DFT results

According to TASK, N-on-O substitutional defect near the amorphous Al2O3/amorphous InGaZnO4 heterointerface (2.7 Å into the amorphous Al2O3 from interface 1) (remark: one site in one model; shallow levels aren't counted; includes a wider rearrangement of the stack; a more oxidized form may be more stable; its depth differs with its charge) has a preferred charge state for a Fermi level at the valence band top of amorphous InGaZnO4 of 5 e and a defect charge state with the Fermi level at the conduction band edge of amorphous InGaZnO4 of -1 e.
According to DFT (r2SCAN), interstitial O near the interface in model 2 of a-SiO2 on a-InGaZnO4 (5.2 Å into the amorphous InGaZnO4 from interface 2, bonded to 1 O at charge +2, bonded to 1 Si + 2 Zn at charge -2) (remark: one site in one model; shallow levels aren't counted; the defect moves or rebonds away from this site; its depth differs with its charge) has a preferred charge state for a Fermi level at the valence band top of amorphous InGaZnO4 of 1 e and a defect charge state with the Fermi level at the conduction band edge of amorphous InGaZnO4 of -2 e.